Calculated properties

monoclinic Eu<sub>3</sub>(BO<sub>3</sub>)<sub>2</sub> (C2/c); r2SCAN; electron density-of-states effective mass 0.45 mₑ; electron effective density of states (Nc) at 300 K 7.5e+18 cm⁻³; energy separation to the next conduction band of the same spin 0.54 eV; ΔE from CBM to opposite-spin CBM 0.15 eV; valence-band density-of-states effective mass 21 mₑ; effective density of states at the valence band edge at 300 K 2.4e+21 cm⁻³
orthorhombic Tl2PdI2Br2 (Pmm2, no. 25); r2SCAN+rVV10; electron density-of-states effective mass 0.79 mₑ; electron effective density of states (Nc) at 300 K 1.8e+19 cm⁻³; CB1–CB2 separation 2.82 eV; hole effective mass 0.54 mₑ; valence-band density-of-states effective mass 0.51 mₑ; effective density of states at the valence band edge at 300 K 9.1e+18 cm⁻³
rhombohedral CaIrF<sub>6</sub> (R-3); r2SCAN; electron density-of-states effective mass 5.7 mₑ; electron effective density of states (Nc) at 300 K 3.4e+20 cm⁻³; energy separation to the next conduction band of the same spin 2.90 eV; ΔE from CBM to opposite-spin CBM 2.72 eV; hole effective mass 13 mₑ; valence-band density-of-states effective mass 17 mₑ
monoclinic C<sub>9</sub>H<sub>6</sub>CoN<sub>8</sub>O<sub>2</sub> (C2); r2SCAN+rVV10; electron density-of-states effective mass 15 mₑ; electron effective density of states (Nc) at 300 K 1.5e+21 cm⁻³; energy separation to the next conduction band of the same spin 0.29 eV; valence-band density-of-states effective mass 14 mₑ; effective density of states at the valence band edge at 300 K 1.3e+21 cm⁻³; energy offset ΔE to the next same-spin valence band 0.03 eV
monoclinic CsK<sub>2</sub>AlO<sub>3</sub> (C2/m); r2SCAN; electron density-of-states effective mass 0.44 mₑ; electron effective density of states (Nc) at 300 K 7.2e+18 cm⁻³; CB1–CB2 separation 1.60 eV; hole effective mass 5.3 mₑ; valence-band density-of-states effective mass 5.6 mₑ; effective density of states at the valence band edge at 300 K 3.3e+20 cm⁻³
monoclinic Rb<sub>2</sub>SmYSe<sub>4</sub> (P2/m); r2SCAN+rVV10; electron density-of-states effective mass 1.3 mₑ; electron effective density of states (Nc) at 300 K 3.5e+19 cm⁻³; CB1–CB2 separation 0.00 eV; hole effective mass 0.73 mₑ; valence-band density-of-states effective mass 1.4 mₑ; effective density of states at the valence band edge at 300 K 4.4e+19 cm⁻³
monoclinic Li<sub>2</sub>CoSnS<sub>4</sub> (Pc); r2SCAN; electron density-of-states effective mass 2.8 mₑ; electron effective density of states (Nc) at 300 K 1.2e+20 cm⁻³; energy separation to the next conduction band of the same spin 0.10 eV; hole effective mass 7.2 mₑ; valence-band density-of-states effective mass 5.7 mₑ; effective density of states at the valence band edge at 300 K 3.4e+20 cm⁻³
orthorhombic BaSr<sub>2</sub>O<sub>3</sub> (Immm); r2SCAN; electron density-of-states effective mass 0.74 mₑ; electron effective density of states (Nc) at 300 K 1.6e+19 cm⁻³; CB1–CB2 separation 1.07 eV; hole effective mass 0.99 mₑ; valence-band density-of-states effective mass 8.0 mₑ; effective density of states at the valence band edge at 300 K 5.6e+20 cm⁻³
NbHTeS (R3m); r2SCAN+rVV10; electron density-of-states effective mass 2.5 mₑ; electron effective density of states (Nc) at 300 K 9.7e+19 cm⁻³; CB1–CB2 separation 0.84 eV; hole effective mass 0.71 mₑ; valence-band density-of-states effective mass 2.4 mₑ; effective density of states at the valence band edge at 300 K 9e+19 cm⁻³
triclinic C<sub>10</sub>H<sub>14</sub>N<sub>2</sub>O<sub>4</sub> (P-1); r2SCAN+rVV10; electron density-of-states effective mass 3.6 mₑ; electron effective density of states (Nc) at 300 K 1.7e+20 cm⁻³; CB1–CB2 separation 0.22 eV; hole effective mass 5.6 mₑ; valence-band density-of-states effective mass 5.3 mₑ; effective density of states at the valence band edge at 300 K 3e+20 cm⁻³
orthorhombic Fr<sub>2</sub>Ni<sub>3</sub>Se<sub>4</sub> (Fmmm); r2SCAN+rVV10; electron density-of-states effective mass 3.2 mₑ; electron effective density of states (Nc) at 300 K 1.4e+20 cm⁻³; CB1–CB2 separation 0.31 eV; hole effective mass 1.7 mₑ; valence-band density-of-states effective mass 4.6 mₑ; effective density of states at the valence band edge at 300 K 2.5e+20 cm⁻³
MoTe2 (P63mc); r2SCAN+rVV10; electron density-of-states effective mass 2.5 mₑ; electron effective density of states (Nc) at 300 K 9.7e+19 cm⁻³; CB1–CB2 separation 0.00 eV; hole effective mass 1.5 mₑ; valence-band density-of-states effective mass 1.5 mₑ; effective density of states at the valence band edge at 300 K 4.8e+19 cm⁻³
tetragonal K<sub>2</sub>CaH<sub>4</sub> (I4/mmm); r2SCAN; electron density-of-states effective mass 2.6 mₑ; electron effective density of states (Nc) at 300 K 1e+20 cm⁻³; CB1–CB2 separation 0.76 eV; hole effective mass 3.7 mₑ; valence-band density-of-states effective mass 13 mₑ; effective density of states at the valence band edge at 300 K 1.1e+21 cm⁻³
Sr2SnGeTe4 (P2/m); r2SCAN+rVV10; electron density-of-states effective mass 0.35 mₑ; electron effective density of states (Nc) at 300 K 5.2e+18 cm⁻³; CB1–CB2 separation 0.27 eV; hole effective mass 0.97 mₑ; valence-band density-of-states effective mass 1.0 mₑ; effective density of states at the valence band edge at 300 K 2.5e+19 cm⁻³
tetragonal Rb<sub>2</sub>AgBiCl<sub>6</sub> (I4/m); r2SCAN+rVV10; electron density-of-states effective mass 1.4 mₑ; electron effective density of states (Nc) at 300 K 4.1e+19 cm⁻³; CB1–CB2 separation 1.29 eV; hole effective mass 0.59 mₑ; valence-band density-of-states effective mass 1.2 mₑ; effective density of states at the valence band edge at 300 K 3.2e+19 cm⁻³
orthorhombic EuCN<sub>2</sub> (Pnma); r2SCAN; electron density-of-states effective mass 0.48 mₑ; electron effective density of states (Nc) at 300 K 8.4e+18 cm⁻³; energy separation to the next conduction band of the same spin 0.17 eV; ΔE from CBM to opposite-spin CBM 0.26 eV; hole effective mass 7.8 mₑ; valence-band density-of-states effective mass 8.2 mₑ
monoclinic AgGaTe<sub>3</sub> (C2/c); r2SCAN+rVV10; electron density-of-states effective mass 1.3 mₑ; electron effective density of states (Nc) at 300 K 3.5e+19 cm⁻³; CB1–CB2 separation 0.00 eV; hole effective mass 0.33 mₑ; valence-band density-of-states effective mass 0.87 mₑ; effective density of states at the valence band edge at 300 K 2e+19 cm⁻³
tetragonal AgHg<sub>2</sub>BSe<sub>4</sub> (I-4); r2SCAN+rVV10; electron density-of-states effective mass 0.034 mₑ; electron effective density of states (Nc) at 300 K 1.5e+17 cm⁻³; CB1–CB2 separation 2.04 eV; hole effective mass 0.62 mₑ; valence-band density-of-states effective mass 1.1 mₑ; effective density of states at the valence band edge at 300 K 2.8e+19 cm⁻³
monoclinic NaBe<sub>2</sub>F<sub>5</sub> (C2); r2SCAN; electron density-of-states effective mass 0.67 mₑ; electron effective density of states (Nc) at 300 K 1.4e+19 cm⁻³; CB1–CB2 separation 3.93 eV; hole effective mass 6.1 mₑ; valence-band density-of-states effective mass 8.4 mₑ; effective density of states at the valence band edge at 300 K 6.1e+20 cm⁻³
tetragonal RaWO<sub>4</sub> (I4<sub>1</sub>/a); r2SCAN; electron density-of-states effective mass 3.8 mₑ; electron effective density of states (Nc) at 300 K 1.8e+20 cm⁻³; CB1–CB2 separation 0.00 eV; hole effective mass 5.1 mₑ; valence-band density-of-states effective mass 12 mₑ; effective density of states at the valence band edge at 300 K 1.1e+21 cm⁻³
YIn2IO8 (Cmmm); r2SCAN; electron density-of-states effective mass 0.33 mₑ; electron effective density of states (Nc) at 300 K 4.8e+18 cm⁻³; CB1–CB2 separation 3.86 eV; hole effective mass 0.88 mₑ; valence-band density-of-states effective mass 5.8 mₑ; effective density of states at the valence band edge at 300 K 3.5e+20 cm⁻³
monoclinic Li<sub>2</sub>Ba<sub>2</sub>ThS<sub>5</sub> (C2/m); r2SCAN+rVV10; electron density-of-states effective mass 0.64 mₑ; electron effective density of states (Nc) at 300 K 1.3e+19 cm⁻³; CB1–CB2 separation 1.02 eV; hole effective mass 1.0 mₑ; valence-band density-of-states effective mass 2.0 mₑ; effective density of states at the valence band edge at 300 K 6.9e+19 cm⁻³
monoclinic C<sub>6</sub>H<sub>4</sub>N<sub>2</sub>O<sub>2</sub>S<sub>3</sub> (P2<sub>1</sub>/c); r2SCAN+rVV10; electron density-of-states effective mass 8.3 mₑ; electron effective density of states (Nc) at 300 K 6e+20 cm⁻³; CB1–CB2 separation 0.00 eV; hole effective mass 6.2 mₑ; valence-band density-of-states effective mass 7.9 mₑ; effective density of states at the valence band edge at 300 K 5.5e+20 cm⁻³
PbGa2S4 (Fddd); r2SCAN; electron density-of-states effective mass 2.1 mₑ; electron effective density of states (Nc) at 300 K 7.6e+19 cm⁻³; CB1–CB2 separation 0.00 eV; hole effective mass 1.1 mₑ; valence-band density-of-states effective mass 1.7 mₑ; effective density of states at the valence band edge at 300 K 5.8e+19 cm⁻³
rhombohedral Cs<sub>4</sub>CeY<sub>3</sub>Se<sub>8</sub> (R-3m); r2SCAN+rVV10; electron density-of-states effective mass 0.91 mₑ; electron effective density of states (Nc) at 300 K 2.2e+19 cm⁻³; energy separation to the next conduction band of the same spin 0.00 eV; ΔE from CBM to opposite-spin CBM 0.03 eV; valence-band density-of-states effective mass 16 mₑ; effective density of states at the valence band edge at 300 K 1.6e+21 cm⁻³
monoclinic La<sub>3</sub>BiO<sub>3</sub> (C2/m); r2SCAN; electron density-of-states effective mass 2.4 mₑ; electron effective density of states (Nc) at 300 K 9.1e+19 cm⁻³; CB1–CB2 separation 0.03 eV; hole effective mass 0.36 mₑ; valence-band density-of-states effective mass 1.7 mₑ; effective density of states at the valence band edge at 300 K 5.4e+19 cm⁻³
AgCuP2O6 (C2/c); r2SCAN; electron density-of-states effective mass 0.65 mₑ; electron effective density of states (Nc) at 300 K 1.3e+19 cm⁻³; CB1–CB2 separation 1.83 eV; hole effective mass 18 mₑ; valence-band density-of-states effective mass 18 mₑ; effective density of states at the valence band edge at 300 K 1.9e+21 cm⁻³
Ba4FeRuO8 (Cmmm); r2SCAN+U; electron density-of-states effective mass 7.4 mₑ; electron effective density of states (Nc) at 300 K 5e+20 cm⁻³; energy separation to the next conduction band of the same spin 0.18 eV; hole effective mass 5.8 mₑ; valence-band density-of-states effective mass 6.5 mₑ; effective density of states at the valence band edge at 300 K 4.2e+20 cm⁻³
monoclinic CsTi<sub>2</sub>Br<sub>7</sub> (P2<sub>1</sub>/m); r2SCAN+U+rVV10; electron density-of-states effective mass 11 mₑ; electron effective density of states (Nc) at 300 K 8.7e+20 cm⁻³; energy separation to the next conduction band of the same spin 0.09 eV; valence-band density-of-states effective mass 22 mₑ; effective density of states at the valence band edge at 300 K 2.5e+21 cm⁻³; energy offset ΔE to the next same-spin valence band 0.00 eV
monoclinic Bi<sub>2</sub>InSe<sub>4</sub>Cl (C2/m); r2SCAN+rVV10; electron density-of-states effective mass 0.40 mₑ; electron effective density of states (Nc) at 300 K 6.2e+18 cm⁻³; CB1–CB2 separation 0.77 eV; hole effective mass 0.54 mₑ; valence-band density-of-states effective mass 2.5 mₑ; effective density of states at the valence band edge at 300 K 9.8e+19 cm⁻³
tetragonal Ga<sub>4</sub>GeSb<sub>2</sub>Se (I-42m); r2SCAN+rVV10; electron density-of-states effective mass 0.082 mₑ; electron effective density of states (Nc) at 300 K 5.9e+17 cm⁻³; CB1–CB2 separation 0.99 eV; hole effective mass 0.34 mₑ; valence-band density-of-states effective mass 0.99 mₑ; effective density of states at the valence band edge at 300 K 2.5e+19 cm⁻³
monoclinic Cs<sub>3</sub>Ca(AsO<sub>4</sub>)<sub>2</sub> (C2/m); r2SCAN; electron density-of-states effective mass 3.3 mₑ; electron effective density of states (Nc) at 300 K 1.5e+20 cm⁻³; energy separation to the next conduction band of the same spin 4.36 eV; ΔE from CBM to opposite-spin CBM 4.20 eV; hole effective mass 4.4 mₑ; valence-band density-of-states effective mass 5.1 mₑ